DFT results

Sr₂PtSe in P4/mmm; r²SCAN; average nearest-neighbour interatomic distance 3.105 Å; cell parameter a 4.392 Å; c 6.216 Å; Sr-site bond length averaged over the 6 nearest neighbours 3.106 Å
ZnIn4N4S in R3m, -2% biaxial strain in the (0001) plane; PET-OMAD-S (machine-learned potential) (remark: without LO-TO splitting); maximum zone-center phonon frequency (no LO-TO splitting) 597 cm⁻¹
Ti₅MoN₆ in P6̄2m; r²SCAN; E_form -1.49 eV/atom
ZnGa₂STe₃ in P1; mBJ; conduction-band effective mass 0.27 m_0
Sr₆Al₄AsP₇ in P1; r²SCAN; static relative permittivity 14.9
LaYCu2In6 in Amm2; GGA-PBEsol (remark: without LO-TO splitting); maximum zone-center phonon frequency (no LO-TO splitting) 242 cm⁻¹
InAl₃PSb₃ in R3m; DFT-LDA (remark: without LO-TO splitting); maximum zone-center phonon frequency (no LO-TO splitting) 364 cm⁻¹
MoNiAl₂ in Fm3̄m, +2% (001) biaxial strain; HSE03; electronic DOS in a window of about ±0.2 eV centered on the Fermi energy 0.721 states/eV per atom; mean carrier speed at the Fermi energy 4.631 10⁵ m/s; average in-plane stress (tensile positive) 5.158 GPa
Lu₂Hf₂O₇ pyrochlore; r2SCAN+D3(BJ)-ATM; lowest optical phonon frequency at Γ (imaginary shown as negative) 18.24 cm⁻¹; one-third of the trace of the high-frequency dielectric tensor 4.284; zero-frequency electronic refractive index (directional average) 2.070; optical birefringence (extraordinary minus ordinary) 0.000
MnGa in Pm-3m; PBEsol+DMFT; calculated electronic band gap 0.00 eV
Y2AlAg in Fm-3m; optPBE-vdW; electronic DOS in a window of about ±0.2 eV centered on the Fermi energy 0.809 states/eV per atom; mean carrier speed at the Fermi energy 2.521 10⁵ m/s
rutile SnO2 in P42/mnm, +1.5% biaxial strain in the (100) plane; HISS; lowest optical phonon frequency at Γ (imaginary shown as negative) 149.6 cm⁻¹
SrW₂O₆ in C2/m, -1.5% (001) biaxial strain; HISS+SOC; cell volume per atom 13.6 Å³ per atom
NbW₄Mo in C2/m, -1.5% uniaxial strain parallel to [010]; TPSS; electronic DOS in a window of about ±0.2 eV centered on the Fermi energy 0.401 states/eV per atom
HgZn₅S₄Te₂ in R3, shear strain of +3% between the [112̄0] and [0001] directions; GGA-PBEsol; calculated lowest direct bandgap 0.565 eV
HfRuCoAl in F4̄3m; GGA-PBEsol; E_form -0.67 eV/atom
Mg₂ZrN₂ in P3̄m1, -2% uniaxial strain parallel to [0001]; PET-OMat-S (machine-learned potential); lowest optical phonon frequency at Γ (imaginary shown as negative) 169.1 cm⁻¹
K₆AgAuO₂ in P6̄m2; r²SCAN; E_form -0.70 eV/atom
Pb3Ge5 in Pmm2; WC (remark: doubtful: it includes the strain energy of another functional's geometry); E_form 0.22 eV/atom
LaSc2InN4 in P4/mmm; PET-MAD-S 1.6 (machine-learned potential) (remark: without LO-TO splitting); maximum zone-center phonon frequency (no LO-TO splitting) 543 cm⁻¹
ScInS₃ in P2₁/m, -0.75% uniaxial strain parallel to [010]; HSE06+D3; cell parameter a 6.485 Å; b-axis length 3.818 Å; c 10.06 Å; density 3.453 g cm⁻³; average nearest-neighbour interatomic distance 2.461 Å; shortest In–neighbor distance in the first coordination shell 2.381 Å
Cs2CaMgSb2 in P-4m2; PET-MAD-S 1.6 (machine-learned potential); cell volume per atom 39.8 Å³ per atom
V₄SnC₂Se in P6̄m2; r²SCAN; phonon resistivity ρph perpendicular to c at T = 300 K 38.84 μΩ·cm; ρph(300 K) along c 100.3 μΩ·cm; electron-phonon mass enhancement parameter λ 0.719; conduction-electron mean free path at 300 K 2.995 nm
Na₂AlGaS₄ in I4̄2m; SevenNet-l3i5+D3(BJ) (machine-learned potential); cell volume per atom 19.1 Å³ per atom